DFT results

Boltzmann equation in r²SCAN predicts that BaHgS2 in Pmc21 (temperature: 100) has a mean lattice thermal conductivity at 100 K by the Boltzmann equation in r2SCAN of 3.11 W/(m K), a lattice thermal conductivity in its worst direction at 100 K by the Boltzmann equation in r2SCAN of 2.07 W/(m K), a ratio of the best direction's lattice thermal conductivity to the worst's at 100 K by the Boltzmann equation in r2SCAN of 2.10, a mean width of the phonons, as a share of their frequency, at 100 K by the Boltzmann equation in r2SCAN of 0.97 % and a share of the lattice thermal conductivity that is tunnelling between modes at 100 K by the Boltzmann equation in r2SCAN of 1.87 %.
Boltzmann equation in r²SCAN gives Mg3WO6 in R-3, #148 (temperature: 100) a mean lattice thermal conductivity at 100 K by the Boltzmann equation in r2SCAN of 16.70 W/(m K), a lattice thermal conductivity in its worst direction at 100 K by the Boltzmann equation in r2SCAN of 15.63 W/(m K), a ratio of the best direction's lattice thermal conductivity to the worst's at 100 K by the Boltzmann equation in r2SCAN of 1.10 and a mean width of the phonons, as a share of their frequency, at 100 K by the Boltzmann equation in r2SCAN of 0.81 %.